Calculated properties

MgCu2GeTe4 (I-42m)
functional: r²SCAN
lattice constant a: 6.171 Å
cell length c: 11.95 Å

ZrPd2Al5 (I4/mmm), (100) surface, 10.2 Å film
functional: GGA-PBEsol
surface energy per unit area: 1.8 J m⁻²